Task: estimate the LDA result for Sb₂Se₂Te (R-3m, #166) (at p = 2 GPa).
Answer: theoretical bandgap 0.2 eV